Simulation summary

PHSF2 in P21/c; r2SCAN+rVV10; EFG Vzz (P) -11.0 ×10²¹ V/m²; ηQ(P) 0.62; EFG Vzz (H) 1.69 ×10²¹ V/m²; ηQ(H) 0.01; absolute value of the nuclear quadrupole coupling constant of hydrogen 0.117 MHz; maximum hydrogen nuclear quadrupole resonance (NQR) frequency 0.088 MHz
Li2YScTe4 in P2/m; r2SCAN+rVV10; EFG Vzz (Y) -0.61 ×10²¹ V/m²; ηQ(Y) 0.19; EFG Vzz (Sc) -0.45 ×10²¹ V/m²; ηQ(Sc) 0.27; absolute value of the nuclear quadrupole coupling constant of scandium 2.40 MHz; maximum scandium nuclear quadrupole resonance (NQR) frequency 0.511 MHz
Li2CaLuF8 in I-4; r²SCAN; EFG Vzz (Ca) -1.41 ×10²¹ V/m²; ηQ(Ca) 0.00; absolute value of the nuclear quadrupole coupling constant of calcium 1.39 MHz; maximum calcium nuclear quadrupole resonance (NQR) frequency 0.297 MHz; EFG Vzz (Lu) -8.94 ×10²¹ V/m²; ηQ(Lu) 0.00
ZrFe2CP in Cmcm; r²SCAN; EFG Vzz (C) -1.64 ×10²¹ V/m²; ηQ(C) 0.62; EFG Vzz (P) 2.22 ×10²¹ V/m²; ηQ(P) 0.09
Cs3LaF6 in C2/m; r²SCAN; EFG Vzz (La) -3.31 ×10²¹ V/m²; ηQ(La) 0.85; absolute value of the nuclear quadrupole coupling constant of lanthanum 16.5 MHz; maximum lanthanum nuclear quadrupole resonance (NQR) frequency 3.26 MHz
RbSr2SbO5 in Immm; r²SCAN; EFG Vzz (Rb) 9.47 ×10²¹ V/m²; ηQ(Rb) 0.16; absolute value of the nuclear quadrupole coupling constant of rubidium 30.6 MHz; maximum rubidium nuclear quadrupole resonance (NQR) frequency 15.4 MHz; EFG Vzz (Sr) 5.09 ×10²¹ V/m²; ηQ(Sr) 0.41
MgGaAlO4 in P4122; r²SCAN; EFG Vzz (Mg) 0.41 ×10²¹ V/m²; ηQ(Mg) 0.48; absolute value of the nuclear quadrupole coupling constant of magnesium 1.97 MHz; maximum magnesium nuclear quadrupole resonance (NQR) frequency 0.568 MHz; EFG Vzz (Ga) 1.27 ×10²¹ V/m²; ηQ(Ga) 0.61
LiEuGe2 in Pnma; r²SCAN; EFG Vzz (Li) -0.05 ×10²¹ V/m²; ηQ(Li) 0.64; absolute value of the nuclear quadrupole coupling constant of lithium 0.050 MHz; maximum lithium nuclear quadrupole resonance (NQR) frequency 0.027 MHz; EFG Vzz (Eu) 8.35 ×10²¹ V/m²; ηQ(Eu) 0.89